When the ligand transfer F* + GeCl4 → Cl* + GeFCl3, which hands Cl to a top Al atom (originally bonded to 4 F and 2 O) on amorphous form of AlOF (1.39 nm² cell) is calculated with r2SCAN+rVV10 (remark: one site of one small amorphous model; the starting site has a lower form), the length of the new Cl-Al bond in the product is 2.60 Å. We ran r2SCAN+rVV10 on the ligand transfer F* + AlCl(CH3)2 → Cl* + AlF(CH3)2, which hands Cl to the added Al atom (originally bonded to 5 F; already with 1 Cl in place of as many F) on α-AlF3(01-12) with one extra AlF3 formula unit (1.92 nm² cell) and found that its length of the new Cl-Al bond in the product is 2.35 Å.